First-principles data

## an isolated pair of neutral O and Cs atoms, lowest electronic state found, relative to the separate atoms
scalar-relativistic r²SCAN results
remark: not checked against measurements
interatomic potential at 0.2 Å: 7989.1 eV
interatomic potential at 0.25 Å: 4921.2 eV
interatomic potential at 0.3 Å: 3252.0 eV
interatomic potential at 0.35 Å: 2267.6 eV
interatomic potential at 0.4 Å: 1626.4 eV
interatomic potential at 0.45 Å: 1180.0 eV

## single gas-phase pair of neutral Fe and Y atoms, lowest-energy state found, with respect to the isolated atoms
scalar-relativistic ωB97M-V results
remark: not checked against measurements
interatomic potential at 0.6 Å: 926.6 eV
interatomic potential at 0.7 Å: 530.3 eV
interatomic potential at 0.8 Å: 295.4 eV
interatomic potential at 0.9 Å: 168.9 eV
interatomic potential at 1 Å: 99.05 eV
interatomic potential at 1.1 Å: 58.79 eV

## single gas-phase pair of neutral Se and Hf atoms, lowest-energy state found, with respect to the isolated atoms
scalar-relativistic r²SCAN results
remark: not checked against measurements; lacks spin-orbit coupling, which matters here
interatomic potential at 1 Å: 191.0 eV
interatomic potential at 1.1 Å: 121.4 eV
interatomic potential at 1.2 Å: 77.86 eV
interatomic potential at 1.3 Å: 50.33 eV
interatomic potential at 1.4 Å: 32.05 eV
interatomic potential at 1.5 Å: 19.07 eV

## an isolated pair of neutral Ru and Tl atoms, lowest electronic state found, relative to the separate atoms
scalar-relativistic PBE0 results
remark: not checked against measurements; lacks spin-orbit coupling, which matters here
interatomic potential at 1.8 Å: 8.763 eV
interatomic potential at 2 Å: 2.372 eV
interatomic potential at 2.2 Å: -0.232 eV
interatomic potential at 2.4 Å: -1.144 eV

## an isolated pair of neutral Sr and Bi atoms, lowest electronic state found, relative to the separate atoms
scalar-relativistic Hartree-Fock results
remark: not checked against measurements; lacks spin-orbit coupling, which matters here
interatomic potential at 1.8 Å: 18.20 eV
interatomic potential at 2 Å: 9.840 eV
interatomic potential at 2.2 Å: 5.503 eV
interatomic potential at 2.4 Å: 2.951 eV
interatomic potential at 2.6 Å: 1.339 eV
interatomic potential at 2.8 Å: 0.523 eV

## single gas-phase pair of neutral P and Ge atoms, lowest-energy state found, with respect to the isolated atoms
scalar-relativistic LDA results
remark: not checked against measurements
interatomic potential at 0.2 Å: 9074.0 eV
interatomic potential at 0.25 Å: 5662.3 eV
interatomic potential at 0.3 Å: 3668.0 eV
interatomic potential at 0.35 Å: 2470.2 eV
interatomic potential at 0.4 Å: 1733.5 eV
interatomic potential at 0.45 Å: 1262.7 eV

## single gas-phase pair of neutral Ti and Tl atoms, lowest-energy state found, with respect to the isolated atoms
scalar-relativistic LDA results
remark: not checked against measurements; lacks spin-orbit coupling, which matters here
interatomic potential at 1.6 Å: 14.87 eV
interatomic potential at 1.8 Å: 5.715 eV
interatomic potential at 2 Å: 1.327 eV
interatomic potential at 2.2 Å: -0.847 eV
interatomic potential at 2.4 Å: -1.756 eV

## single gas-phase pair of neutral Ti and Sb atoms, lowest-energy state found, with respect to the isolated atoms
scalar-relativistic CCSD(T) results
remark: not checked against measurements
interatomic potential at 0.7 Å: 612.8 eV
interatomic potential at 0.8 Å: 381.5 eV
interatomic potential at 0.9 Å: 250.4 eV
interatomic potential at 1 Å: 168.6 eV
interatomic potential at 1.1 Å: 113.8 eV
interatomic potential at 1.2 Å: 75.97 eV

## an isolated pair of neutral C and Mg atoms, lowest electronic state found, relative to the separate atoms
scalar-relativistic PBE0 results
remark: not checked against measurements
interatomic potential at 1.3 Å: 7.480 eV
interatomic potential at 1.4 Å: 4.283 eV
interatomic potential at 1.5 Å: 1.931 eV
interatomic potential at 1.6 Å: 0.367 eV
interatomic potential at 1.8 Å: -1.238 eV
interatomic potential at 2 Å: -1.718 eV

## single gas-phase pair of neutral Ne and Cl atoms, lowest-energy state found, with respect to the isolated atoms
scalar-relativistic MP2 results
remark: not checked against measurements
interatomic potential at 2.8 Å: 0.021 eV

## single gas-phase pair of neutral F and Bi atoms, lowest-energy state found, with respect to the isolated atoms
scalar-relativistic r²SCAN results
remark: not checked against measurements
interatomic potential at 0.6 Å: 657.5 eV
interatomic potential at 0.7 Å: 385.3 eV
interatomic potential at 0.8 Å: 235.9 eV

## single gas-phase pair of neutral Ne and Ag atoms, lowest-energy state found, with respect to the isolated atoms
scalar-relativistic ωB97M-V results
remark: not checked against measurements
interatomic potential at 0.5 Å: 932.4 eV
interatomic potential at 0.6 Å: 520.6 eV
interatomic potential at 0.7 Å: 308.4 eV
interatomic potential at 0.8 Å: 191.1 eV
interatomic potential at 0.9 Å: 121.9 eV
interatomic potential at 1 Å: 79.02 eV

## single gas-phase pair of neutral B and I atoms, lowest-energy state found, with respect to the isolated atoms
scalar-relativistic ωB97M-V results
remark: not checked against measurements
interatomic potential at 0.2 Å: 5129.1 eV
interatomic potential at 0.25 Å: 3208.5 eV
interatomic potential at 0.3 Å: 2116.0 eV
interatomic potential at 0.35 Å: 1470.3 eV
interatomic potential at 0.4 Å: 1066.8 eV
interatomic potential at 0.45 Å: 795.5 eV

## single gas-phase pair of neutral Ti and I atoms, lowest-energy state found, with respect to the isolated atoms
scalar-relativistic Hartree-Fock results
remark: not checked against measurements
interatomic potential at 0.25 Å: 11763.0 eV
interatomic potential at 0.3 Å: 7571.1 eV
interatomic potential at 0.35 Å: 5117.7 eV
interatomic potential at 0.4 Å: 3602.9 eV
interatomic potential at 0.45 Å: 2625.0 eV
interatomic potential at 0.5 Å: 1948.8 eV

## single gas-phase pair of neutral Re and Au atoms, lowest-energy state found, with respect to the isolated atoms
scalar-relativistic LDA results
remark: not checked against measurements
interatomic potential at 1 Å: 314.8 eV

## single gas-phase pair of neutral Y and I atoms, lowest-energy state found, with respect to the isolated atoms
scalar-relativistic LDA results
remark: not checked against measurements
interatomic potential at 1.4 Å: 57.87 eV
interatomic potential at 1.5 Å: 40.23 eV
interatomic potential at 1.6 Å: 26.98 eV
interatomic potential at 1.8 Å: 10.33 eV
interatomic potential at 2 Å: 1.997 eV
interatomic potential at 2.2 Å: -2.064 eV